formula  symmetry  case  functional  remark  result
ordered Ta0.5Nb0.5N  Imm2, orthorhombic  -  MACE-MPA-0 (machine-learned potential)  -  bulk modulus 407 GPa
ordered GaSe0.5S0.5  P-6m2, hexagonal  -  PBE+D3(BJ)  -  elastic constant C33 38.12 GPa; elastic constant C44 9.28 GPa; Poisson's ratio (Hill average) 0.250
ordered CdS0.5Se0.5  Pm, monoclinic  -1.5% uniaxial strain parallel to [100]  GGA-PBEsol  -  volume 26.4 Å³/atom
V3HfO8  C222, orthorhombic  -  r²SCAN  -  formation energy -2.89 eV/atom
Mn5Ti3Li4O16  Cm, monoclinic  -  PBE+U  -  largest spin moment on one atom 4.410 μB
VW3S8  Pmm2, orthorhombic  -  DFT-LDA  doubtful: it includes the strain energy of another functional's geometry  formation energy -1.04 eV/atom
WTiNbSi6  P2, monoclinic  -  DFT-LDA  -  density of states within about 0.2 eV of the Fermi level 0.352 states/eV per atom
ordered GeTe0.25Se0.75  R3m, rhombohedral  -  MS2  -  formation energy -0.15 eV/atom
MoGeSi  Fdd2, orthorhombic  -  GGA-PBEsol  -  volume 14.1 Å³/atom
ordered Zr0.25Ti0.75O2  Immm, orthorhombic  +2% biaxial strain parallel to (001)  r²SCAN  -  hole mass (harmonic mean over directions) 2.109 m_e; energy relative to the unstrained cell 15.87 meV/atom; mean in-plane stress, positive in tension 11.43 GPa
CaCN2  R-3m  -  GGA-PBEsol  -  mean electron effective mass 0.61 m_e
WRuO5  P4/nmm, tetragonal  -  vdW-DF-C09  -  density of states within about 0.4 eV of the Fermi level 0.350 states/eV per atom; spin polarisation near the Fermi level -3.80 %; largest spin moment on one atom 0.058 μB
ordered Ge1.5Si1.5N4  R3, rhombohedral  -2.4% biaxial strain parallel to (10-10)  GGA-PBEsol  doubtful  hole mass (harmonic mean over directions) 1.360 m_e; energy relative to the unstrained cell 17.19 meV/atom
CsTlBrF2  Imm2  -  GGA-PBEsol  -  formation energy -2.10 eV/atom
In3La  Pm-3m, cubic  -  GGA-PBEsol  -  volume 26.0 Å³/atom
ordered ZrS0.5Se1.5  -  atomically thin sheet  GGA-PBEsol  -  electron affinity 5.63 eV